DFT results

the Y-Fe-Au compound Y4FeAu [C2/c] was studied in r2SCAN, where its elastic constant (C44) equals 11.4 GPa, its elastic constant (C55) equals 18.4 GPa, its elastic constant (C66) equals 2.2 GPa, its elastic constant (C15) equals 9.4 GPa, its elastic constant (C25) equals 6.8 GPa and its elastic constant (C35) equals -0.5 GPa.
Sr3CoFe2O9 (strontium cobalt iron oxide) [C2/m] was studied in r²SCAN+U, where its elastic constant (C44) equals 88.6 GPa, its elastic constant (C55) equals 90.3 GPa, its elastic constant (C66) equals 95.7 GPa, its elastic constant (C15) equals -0.3 GPa, its elastic constant (C25) equals 8.0 GPa and its elastic constant (C35) equals 2.2 GPa.
Within r²SCAN+rVV10, Ba2MnSe3 (barium manganese selenide) [Cmcm] (remark: elastically unstable) is found to have an elastic constant (C11) of 72.0 GPa, an elastic constant (C12) of 26.2 GPa, an elastic constant (C13) of 12.0 GPa, an elastic constant (C22) of 38.4 GPa, an elastic constant (C23) of 15.4 GPa and an elastic constant (C33) of 43.6 GPa.
La3NiAl5 [P-62m] was studied in r2SCAN, where its elastic constant (C11) equals 94.2 GPa, its elastic constant (C12) equals 43.5 GPa, its elastic constant (C13) equals 49.6 GPa, its elastic constant (C33) equals 104 GPa and its elastic constant (C44) equals 63.6 GPa.
Within r2SCAN, the Sr-Ca-Pd compound SrCa2Pd9 [R-3m] is found to have an elastic constant (C11) of 172 GPa, an elastic constant (C12) of 87.5 GPa, an elastic constant (C13) of 78.0 GPa, an elastic constant (C33) of 184 GPa, an elastic constant (C44) of 36.4 GPa and an elastic constant (C14) of 8.0 GPa.
Within r2SCAN, SrAgGe (strontium silver germanide) [Imm2] is found to have an elastic constant (C44) of 29.8 GPa, an elastic constant (C55) of 44.0 GPa and an elastic constant (C66) of 25.8 GPa.
Zr3MoMn8 [P1] was studied in r2SCAN, where its elastic constant (C44) equals 76.3 GPa, its elastic constant (C55) equals 74.8 GPa, its elastic constant (C66) equals 78.2 GPa, its elastic constant (C14) equals -4.9 GPa, its elastic constant (C15) equals -1.7 GPa and its elastic constant (C16) equals 2.1 GPa.
Within r2SCAN, Sr3Ca2(PO4)3F [P1] is found to have an elastic constant (C44) of 45.6 GPa, an elastic constant (C55) of 39.0 GPa, an elastic constant (C66) of 43.4 GPa, an elastic constant (C14) of 1.0 GPa, an elastic constant (C15) of -1.2 GPa and an elastic constant (C16) of -0.7 GPa.
Within r2SCAN, Mg2WPt9 [P4/mmm] is found to have an elastic constant (C11) of 337 GPa, an elastic constant (C12) of 174 GPa, an elastic constant (C13) of 180 GPa, an elastic constant (C33) of 324 GPa, an elastic constant (C44) of 120 GPa and an elastic constant (C66) of 120 GPa.
Within r2SCAN, Sc2Se3 (scandium selenide) [Fddd] is found to have an elastic constant (C11) of 87.8 GPa, an elastic constant (C12) of 27.3 GPa, an elastic constant (C13) of 33.4 GPa, an elastic constant (C22) of 107 GPa, an elastic constant (C23) of 20.6 GPa and an elastic constant (C33) of 108 GPa.
Cd3Tl2Sb3 (cadmium thallium antimonide) [C2/m] was studied in r²SCAN+rVV10, where its elastic constant (C44) equals 21.5 GPa, its elastic constant (C55) equals 7.3 GPa, its elastic constant (C66) equals 19.4 GPa, its elastic constant (C15) equals -1.5 GPa, its elastic constant (C25) equals 3.0 GPa and its elastic constant (C35) equals 0.1 GPa.
the Y-Rh-Sn compound Y5Rh4Sn [P4/mmm] was studied in r2SCAN, where its elastic constant (C11) equals 158 GPa, its elastic constant (C12) equals 69.6 GPa, its elastic constant (C13) equals 66.4 GPa, its elastic constant (C33) equals 151 GPa, its elastic constant (C44) equals 33.5 GPa and its elastic constant (C66) equals 28.0 GPa.
Sc3AlC4 (scandium aluminum carbide) [Immm] was studied in r2SCAN, where its elastic constant (C11) equals 294 GPa, its elastic constant (C12) equals 78.6 GPa, its elastic constant (C13) equals 83.8 GPa, its elastic constant (C22) equals 460 GPa, its elastic constant (C23) equals 52.5 GPa and its elastic constant (C33) equals 383 GPa.
the Y-Rh-Zn compound Y4RhZn3 [P4/mmm] was studied in r2SCAN, where its elastic constant (C11) equals 118 GPa, its elastic constant (C12) equals 57.2 GPa, its elastic constant (C13) equals 54.9 GPa, its elastic constant (C33) equals 104 GPa, its elastic constant (C44) equals 40.5 GPa and its elastic constant (C66) equals 47.3 GPa.
V2Ga5 [P4/mbm] was studied in r2SCAN, where its elastic constant (C11) equals 211 GPa, its elastic constant (C12) equals 67.0 GPa, its elastic constant (C13) equals 42.6 GPa, its elastic constant (C33) equals 238 GPa, its elastic constant (C44) equals 89.8 GPa and its elastic constant (C66) equals 75.8 GPa.
Within r2SCAN, RbInF4·2H2O [C2/c] is found to have an elastic constant (C44) of 6.4 GPa, an elastic constant (C55) of 11.1 GPa, an elastic constant (C66) of 13.3 GPa, an elastic constant (C15) of 7.8 GPa, an elastic constant (C25) of -0.5 GPa and an elastic constant (C35) of 2.3 GPa.
Ga2Te5 (gallium telluride) [Cc] was studied in r²SCAN+rVV10, where its elastic constant (C44) equals 11.4 GPa, its elastic constant (C55) equals 7.0 GPa, its elastic constant (C66) equals 18.0 GPa, its elastic constant (C15) equals -0.1 GPa, its elastic constant (C25) equals 0.0 GPa and its elastic constant (C35) equals 0.1 GPa.
the V-Ru-Rh compound VRuRh4 [Cmmm] was studied in r2SCAN, where its elastic constant (C11) equals 415 GPa, its elastic constant (C12) equals 202 GPa, its elastic constant (C13) equals 225 GPa, its elastic constant (C22) equals 437 GPa, its elastic constant (C23) equals 204 GPa and its elastic constant (C33) equals 408 GPa.
PrAl3(BO3)4 [C2/c] was studied in r2SCAN, where its elastic constant (C11) equals 264 GPa, its elastic constant (C12) equals 179 GPa, its elastic constant (C13) equals 142 GPa, its elastic constant (C22) equals 401 GPa, its elastic constant (C23) equals 131 GPa and its elastic constant (C33) equals 289 GPa.
Within r²SCAN+rVV10, C13H9ClO2 [P-1] is found to have an elastic constant (C11) of 18.0 GPa, an elastic constant (C12) of 5.8 GPa, an elastic constant (C13) of 9.0 GPa, an elastic constant (C22) of 26.5 GPa, an elastic constant (C23) of 10.2 GPa and an elastic constant (C33) of 15.0 GPa.
Within r2SCAN, Sr2Bi2O2Se3 [C2/m] is found to have an elastic constant (C11) of 61.8 GPa, an elastic constant (C12) of 30.0 GPa, an elastic constant (C13) of 27.8 GPa, an elastic constant (C22) of 98.2 GPa, an elastic constant (C23) of 22.0 GPa and an elastic constant (C33) of 78.7 GPa.
CaSb3 (calcium antimonide) [P-1] was studied in r²SCAN+rVV10, where its elastic constant (C45) equals -6.4 GPa, its elastic constant (C46) equals -1.8 GPa and its elastic constant (C56) equals 3.4 GPa.
Within r²SCAN+rVV10, Tb6Br7 (terbium bromide) [C2/m] is found to have an elastic constant (C44) of 18.9 GPa, an elastic constant (C55) of 19.8 GPa, an elastic constant (C66) of 22.9 GPa, an elastic constant (C15) of -4.4 GPa, an elastic constant (C25) of -3.6 GPa and an elastic constant (C35) of -3.8 GPa.
Within r²SCAN+rVV10, La3InS6 (lanthanum indium sulfide) [Cmc21] is found to have an elastic constant (C11) of 107 GPa, an elastic constant (C12) of 38.6 GPa, an elastic constant (C13) of 43.5 GPa, an elastic constant (C22) of 93.2 GPa, an elastic constant (C23) of 38.9 GPa and an elastic constant (C33) of 116 GPa.